Calculated properties

## rhombohedral Fe8Hf3Sn (No. 160), dilute-limit Cu incorporation
DFT-r2SCAN results
enthalpy of solution of Cu: 0.32 eV
dissolution energy of copper at saturation: 0.36 eV
ΔV_rel(Cu): 1.7 Å3
enthalpy of solution at saturation relative to that from the pure element: 0.04 eV

## Ru5Rh7 (Cmmm), dilute Cu solute
DFT-r2SCAN results
enthalpy of solution of Cu: 0.25 eV
dissolution energy of copper at saturation: 0.25 eV
ΔV_rel(Cu): -1.2 Å3
enthalpy of solution at saturation relative to that from the pure element: 0.00 eV

## tetragonal B2CrTa2 (No. 127), dilute-limit Cu incorporation
DFT-r2SCAN results
enthalpy of solution of Cu: 0.77 eV
dissolution energy of copper at saturation: 0.77 eV
ΔV_rel(Cu): 0.4 Å3
enthalpy of solution at saturation relative to that from the pure element: 0.00 eV

## hexagonal B3Ru7 (No. 186), dilute-limit Cu incorporation
DFT-r2SCAN results
enthalpy of solution of Cu: 0.35 eV
dissolution energy of copper at saturation: 0.35 eV
ΔV_rel(Cu): -1.9 Å3
enthalpy of solution at saturation relative to that from the pure element: 0.00 eV

## orthorhombic TaW (No. 65), dilute-limit Cu incorporation
DFT-r2SCAN results
enthalpy of solution of Cu: 1.35 eV
dissolution energy of copper at saturation: 1.35 eV
ΔV_rel(Cu): -2.5 Å3
enthalpy of solution at saturation relative to that from the pure element: 0.00 eV

## monoclinic RhRu5 (No. 8), dilute-limit Cu incorporation
DFT-PBEsol results
enthalpy of solution of Cu: 0.75 eV
dissolution energy of copper at saturation: 0.75 eV
ΔV_rel(Cu): -1.1 Å3
enthalpy of solution at saturation relative to that from the pure element: 0.00 eV

## rhombohedral CGaTi6 (No. 148), dilute-limit Cu incorporation
DFT-r2SCAN results
enthalpy of solution of Cu: 0.08 eV
dissolution energy of copper at saturation: 0.43 eV
ΔV_rel(Cu): -1.9 Å3
enthalpy of solution at saturation relative to that from the pure element: 0.35 eV

## alpha-cobalt metal (No. 194), dilute-limit Cu incorporation
DFT-r2SCAN results
enthalpy of solution of Cu: 0.45 eV
dissolution energy of copper at saturation: 0.45 eV
ΔV_rel(Cu): 0.6 Å3
enthalpy of solution at saturation relative to that from the pure element: 0.00 eV

## orthorhombic AlCTa3 (No. 63), dilute-limit Cu incorporation
DFT-r2SCAN results
enthalpy of solution of Cu: 0.31 eV
dissolution energy of copper at saturation: 1.10 eV
ΔV_rel(Cu): -3.0 Å3
enthalpy of solution at saturation relative to that from the pure element: 0.79 eV

## RuRh2 (Amm2), dilute Cu solute
DFT-r2SCAN results
enthalpy of solution of Cu: 0.35 eV
dissolution energy of copper at saturation: 0.35 eV
ΔV_rel(Cu): -1.1 Å3
enthalpy of solution at saturation relative to that from the pure element: 0.00 eV

## Sc2Hf3N4 (P-3m1), dilute Cu solute
DFT-r2SCAN results
enthalpy of solution of Cu: 2.65 eV
dissolution energy of copper at saturation: 3.18 eV
ΔV_rel(Cu): 11.0 Å3
enthalpy of solution at saturation relative to that from the pure element: 0.54 eV

## trigonal CNTi6 (No. 163), dilute-limit Cu incorporation
DFT-r2SCAN results
enthalpy of solution of Cu: 1.43 eV
dissolution energy of copper at saturation: 1.78 eV
ΔV_rel(Cu): 9.4 Å3
enthalpy of solution at saturation relative to that from the pure element: 0.35 eV

## orthorhombic Mo5V (No. 65), dilute-limit Cu incorporation
DFT-r2SCAN results
enthalpy of solution of Cu: 1.32 eV
dissolution energy of copper at saturation: 1.32 eV
ΔV_rel(Cu): -0.9 Å3
enthalpy of solution at saturation relative to that from the pure element: 0.00 eV

## ZrFeCo (Imma), dilute Cu solute
DFT-r2SCAN results
enthalpy of solution of Cu: -0.01 eV
dissolution energy of copper at saturation: 0.13 eV
ΔV_rel(Cu): -6.9 Å3
enthalpy of solution at saturation relative to that from the pure element: 0.13 eV

## Fe2Ir3 (R-3m), dilute Cu solute
DFT-r2SCAN results
enthalpy of solution of Cu: 0.01 eV
dissolution energy of copper at saturation: 0.01 eV
ΔV_rel(Cu): -0.2 Å3
enthalpy of solution at saturation relative to that from the pure element: 0.00 eV

## MgZr2N (R-3m), dilute Cu solute
DFT-r2SCAN results
enthalpy of solution of Cu: 0.63 eV
dissolution energy of copper at saturation: 1.04 eV
ΔV_rel(Cu): -8.4 Å3
enthalpy of solution at saturation relative to that from the pure element: 0.41 eV

## tetragonal MoNb5 (No. 123), dilute-limit Cu incorporation
DFT-r2SCAN results
enthalpy of solution of Cu: 0.33 eV
dissolution energy of copper at saturation: 0.36 eV
ΔV_rel(Cu): -2.5 Å3
enthalpy of solution at saturation relative to that from the pure element: 0.03 eV

## tetragonal Co4Fe (No. 87), dilute-limit Cu incorporation
DFT-r2SCAN results
enthalpy of solution of Cu: 0.38 eV
dissolution energy of copper at saturation: 0.38 eV
ΔV_rel(Cu): -0.2 Å3
enthalpy of solution at saturation relative to that from the pure element: 0.00 eV

## tetragonal Cr3Si4 (No. 139), dilute-limit Cu incorporation
DFT-r2SCAN results
enthalpy of solution of Cu: 1.00 eV
dissolution energy of copper at saturation: 1.01 eV
ΔV_rel(Cu): 0.1 Å3

## orthorhombic GaN2Ti4 (No. 63), dilute-limit Cu incorporation
DFT-r2SCAN results
enthalpy of solution of Cu: 0.03 eV
dissolution energy of copper at saturation: 0.03 eV
ΔV_rel(Cu): -2.5 Å3
enthalpy of solution at saturation relative to that from the pure element: 0.00 eV

## cubic MoZn7 (No. 225), dilute-limit Cu incorporation
DFT-r2SCAN results
enthalpy of solution of Cu: -0.24 eV
dissolution energy of copper at saturation: 0.14 eV
ΔV_rel(Cu): -3.4 Å3
enthalpy of solution at saturation relative to that from the pure element: 0.38 eV

## tetragonal AlIr4 (No. 87), dilute-limit Cu incorporation
DFT-r2SCAN results
enthalpy of solution of Cu: -0.31 eV
dissolution energy of copper at saturation: -0.11 eV
ΔV_rel(Cu): -1.8 Å3
enthalpy of solution at saturation relative to that from the pure element: 0.20 eV

## cubic Ir31W (No. 221), dilute-limit Cu incorporation
DFT-r2SCAN results
enthalpy of solution of Cu: -0.29 eV
dissolution energy of copper at saturation: -0.29 eV
ΔV_rel(Cu): -2.9 Å3
enthalpy of solution at saturation relative to that from the pure element: 0.00 eV

## cubic HfIr3 (No. 221), dilute-limit Cu incorporation
DFT-r2SCAN results
enthalpy of solution of Cu: 0.20 eV
dissolution energy of copper at saturation: 0.20 eV
ΔV_rel(Cu): -1.5 Å3
enthalpy of solution at saturation relative to that from the pure element: 0.00 eV

## Hf3InN (Cmcm), dilute Cu solute
DFT-r2SCAN results
enthalpy of solution of Cu: -0.06 eV
dissolution energy of copper at saturation: 0.47 eV
ΔV_rel(Cu): -7.6 Å3
enthalpy of solution at saturation relative to that from the pure element: 0.54 eV

## cubic Ir7Ni (No. 225), dilute-limit Cu incorporation
DFT-r2SCAN results
enthalpy of solution of Cu: 0.32 eV
dissolution energy of copper at saturation: 0.32 eV
ΔV_rel(Cu): -2.0 Å3
enthalpy of solution at saturation relative to that from the pure element: 0.00 eV

## rhombohedral MoTa2W4 (No. 166), dilute-limit Cu incorporation
DFT-r2SCAN results
enthalpy of solution of Cu: 1.70 eV
dissolution energy of copper at saturation: 1.70 eV
ΔV_rel(Cu): -2.0 Å3
enthalpy of solution at saturation relative to that from the pure element: 0.00 eV

## tetragonal MgN4Zr3 (No. 139), dilute-limit Cu incorporation
DFT-r2SCAN results
enthalpy of solution of Cu: 1.38 eV
dissolution energy of copper at saturation: 1.38 eV
ΔV_rel(Cu): 1.0 Å3
enthalpy of solution at saturation relative to that from the pure element: 0.00 eV

## Zr3GaC2 (P63/mmc), dilute Cu solute
DFT-r2SCAN results
enthalpy of solution of Cu: 1.00 eV
dissolution energy of copper at saturation: 1.09 eV
ΔV_rel(Cu): -2.3 Å3
enthalpy of solution at saturation relative to that from the pure element: 0.09 eV

## FeCo (Fd-3m), dilute Cu solute
DFT-r2SCAN results
enthalpy of solution of Cu: 0.45 eV
dissolution energy of copper at saturation: 0.45 eV
ΔV_rel(Cu): 0.2 Å3
enthalpy of solution at saturation relative to that from the pure element: 0.00 eV

## monoclinic C2Hf2Nb (No. 15), dilute-limit Cu incorporation
DFT-r2SCAN results
enthalpy of solution of Cu: 2.69 eV
dissolution energy of copper at saturation: 2.78 eV
ΔV_rel(Cu): 9.1 Å3
enthalpy of solution at saturation relative to that from the pure element: 0.09 eV

## theta-TaN (P-6m2), dilute Cu solute
DFT-r2SCAN results
enthalpy of solution of Cu: 2.68 eV
dissolution energy of copper at saturation: 2.68 eV
ΔV_rel(Cu): -1.8 Å3
enthalpy of solution at saturation relative to that from the pure element: 0.00 eV